Formula, Case, Method, Remark, Result
"amorphous multicomponent oxide with In, Ga and Zn cations in a mole ratio of 5:1:6", "O atom (bonded to 1 Ga and 3 Zn; 2.73 Å from the defect) at an O vacancy holding two H (charge +2; as one H on metal and a hydroxyl; the missing O was bonded to 2 In and 1 Ga; nearest metals Ga at 1.7 Å, In at 2.1 Å, Zn at 3.2 Å, In at 3.3 Å and Zn at 3.4 Å)", r²SCAN, such values missed their lab check; a learned potential made the glass, NQCC C_Q for ¹⁷O 4.30 MHz; quadrupole asymmetry parameter η 0.51
reduced-density amorphous InGaZnO₄ (ρ = 5.24 g cm⁻³), "O atom (bonded to 2 Ga and 1 Zn; 3.64 Å from the defect) at interstitial H (charge +1; as a hydroxyl; nearest metals Ga at 2.3 Å, Zn at 2.6 Å, Zn at 2.8 Å, Ga at 3.3 Å and In at 3.5 Å)", LAK on r2SCAN geometries, such values missed their lab check; a learned potential made the glass, NQCC C_Q for ¹⁷O 4.71 MHz
a-In-Zn-O (cation ratio In:Zn = 1:1), "O atom (bonded to 3 In and 1 Zn at 1.98 to 2.24 Å), quenched sample no. 1, free of defects", LAK on r2SCAN geometries, "such values missed their lab check; a learned potential made the glass; the sign means little, as η is near 1", NQCC C_Q for ¹⁷O -1.95 MHz
amorphous Ga-Zn oxide (Ga:Zn = 5:1), "O atom (bonded to 2 Ga and 1 Zn; 2.85 Å from the defect) at an O vacancy holding one H (charge +1; as H on metal; the missing O was bonded to 3 Ga; nearest metals Ga at 1.7 Å, Ga at 1.8 Å, Ga at 2.2 Å, Ga at 3.5 Å and Ga at 3.5 Å)", HSE06 on r2SCAN geometries, such values missed their lab check; a learned potential made the glass, NQCC C_Q for ¹⁷O 5.18 MHz
a-In-Zn-O (cation ratio In:Zn = 2:1), "O atom (bonded to 4 In; 3.18 Å from the defect) at an O vacancy (charge 0; the missing O was bonded to 3 In; nearest metals In at 1.4 Å, In at 2.1 Å, In at 2.4 Å, In at 3.3 Å and In at 3.3 Å)", LAK on r2SCAN geometries, such values missed their lab check; a learned potential made the glass, NQCC C_Q for ¹⁷O -1.89 MHz
amorphous In-Ga-Zn oxide (In:Ga:Zn = 3:1:1), "O atom (bonded to 2 In and 2 Zn; to 1 In, 1 Ga and 1 Zn without the defect; 2.91 Å from the defect) at interstitial H (charge -1; as a hydroxyl; nearest metals Zn at 2.3 Å, Zn at 2.4 Å, Ga at 2.5 Å, Ga at 2.6 Å and In at 2.6 Å)", LAK on r2SCAN geometries, "such values missed their lab check; a learned potential made the glass; it may ionize in a larger cell; metals trap two of the electrons, and in HSE06 such forms are almost never as stable as charge +1", NQCC C_Q for ¹⁷O -3.17 MHz
amorphous In-Ga-Zn oxide (In:Ga:Zn = 1:3:6), "O atom (bonded to 2 In, 1 Ga and 1 Zn; 3.84 Å from the defect) at interstitial H (charge +1; as a hydroxyl; nearest metals Zn at 2.5 Å, Zn at 2.5 Å, Zn at 2.5 Å, In at 2.6 Å and Zn at 3.1 Å)", HSE06 on r2SCAN geometries, such values missed their lab check; a learned potential made the glass, NQCC C_Q for ¹⁷O 2.51 MHz
amorphous In-Ga-Zn oxide (In:Ga:Zn = 3:1:2), "O atom (bonded to 1 In, 1 Ga and 1 Zn; 3.92 Å from the defect) at an O vacancy holding one H (charge +1; as H on metal; the missing O was bonded to 3 In and 1 Zn; nearest metals Zn at 2.0 Å, In at 2.2 Å, In at 2.5 Å, In at 2.5 Å and In at 3.6 Å)", LAK on r2SCAN geometries, such values missed their lab check; a learned potential made the glass, NQCC C_Q for ¹⁷O 5.07 MHz